Simulation summary

| compound | symmetry | system | method | remark | result |
|---|---|---|---|---|---|
| W16Ge4GaSi27 | I4mm | - | HSE06 hybrid DFT | - | density of states within about 0.4 eV of the Fermi energy 0.121 states/eV per atom |
| L12 FeNi3 | - | substitutional Mo impurity at the Fe site (MoFe), 11.1% Mo substitution | r2SCAN meta-GGA | - | density of states within about 0.4 eV of the Fermi energy 0.583 states/eV per atom; spin polarization near EF -44.76 %; M_tot per cell 42 μB; largest single-site spin moment (m_max) 3.359 μB |
| CrHf2B6 | P-31m | substitutional Ti impurity at the Hf site (TiHf), 1 of 6 replaced | optB86b-vdW | - | density of states within about 0.4 eV of the Fermi energy 0.280 states/eV per atom; spin polarization near EF 38.02 %; M_tot per cell 5.759 μB; largest single-site spin moment (m_max) 1.849 μB |
| NiCo2FeB4 | Pm | substitutional Al impurity at the B site (AlB) (site 3 of 4), 1 of 16 replaced | OFR2 | - | density of states within about 0.4 eV of the Fermi energy 0.379 states/eV per atom |
| Sc2AlN | P63/mmc | - | r2SCAN+SOC | - | density of states within about 0.4 eV of the Fermi energy 0.507 states/eV per atom |
| Sc8As3Se4 | C2/m | substitutional Al impurity at the As site (AlAs) (site 2 of 2), 1 of 6 replaced | r2SCAN+SOC | - | density of states within about 0.4 eV of the Fermi energy 0.466 states/eV per atom |
| SrYSb | I4/mmm | - | r2SCAN meta-GGA | - | density of states within about 0.4 eV of the Fermi energy 0.922 states/eV per atom |
| Sn2GePb | C2/m | - | r2SCAN meta-GGA | - | density of states within about 0.4 eV of the Fermi energy 0.150 states/eV per atom |
| Ir6MnTi5 | Immm | - | DFT (PBEsol) | - | density of states within about 0.4 eV of the Fermi energy 0.602 states/eV per atom; spin polarization near EF -5.77 %; largest single-site spin moment (m_max) 2.115 μB |
| Ni2Y2Te | P-6m2 | neutral Ni interstitial (Ni(i)), 35-atom supercell | DFT-LDA | - | density of states within about 0.4 eV of the Fermi energy 0.845 states/eV per atom |
| GaMg3Ca2 | R-3m | substitutional Sn impurity at the Ga site (SnGa), 1 of 4 replaced | r2SCAN+SOC | - | density of states within about 0.4 eV of the Fermi energy 0.562 states/eV per atom |
| ScZrPSe | R3m | neutral Se interstitial, 52-atom cell | r2SCAN+D3(BJ) | - | density of states within about 0.4 eV of the Fermi energy 0.342 states/eV per atom |
| Ta7GeCo4 | Cm | pair arrangement: intermediate | HSE06 hybrid DFT | doubtful: the average over energy may be far from the value at the Fermi level itself, and can even change the other way | density of states within about 0.4 eV of the Fermi energy 0.620 states/eV per atom |
| Al2Ta4CN | P-3m1 | neutral missing N atom (VN), 32-atom supercell | r2SCAN+D3(BJ) | - | density of states within about 0.4 eV of the Fermi energy 0.351 states/eV per atom |
| V2NiS4 | P-1 | substitutional Cd impurity at the vanadium site (Cd(V)), 1 of 10 replaced | optB88-vdW | - | density of states within about 0.4 eV of the Fermi energy 0.720 states/eV per atom |
| SnFe2ScO6 | R3 | substitutional Bi impurity at the Sn site (BiSn), 1 of 4 replaced | r2SCAN+rVV10 | - | density of states within about 0.4 eV of the Fermi energy 0.338 states/eV per atom; spin polarization near EF 2.48 %; M_tot per cell 0.459 μB; largest single-site spin moment (m_max) 3.907 μB |